{"formula": "the aqueous cleavage of the Si-Br bond of Si(SiH3)3-Br (a cluster model of silicon after a halogen's etch) by OH⁻", "case": "1 further explicit water, etchant at 1 mol/L, direct path with no adduct", "xc": "PBE0-D3(BJ)/SMD//B3LYP-D4", "remark": "this method missed its lab check; no saddle was found, so a constrained structure stands in for it; in ωB97M-V/SMD it lies below a neighboring minimum, so is no barrier from that side; with so few waters the separated reactants lie too high, so the etchant seems too reactive", "G(TS) − G(separated reactants) at 25 °C for forming Si-O, breaking Si-Br and transferring H [kJ mol⁻¹]": 31.0}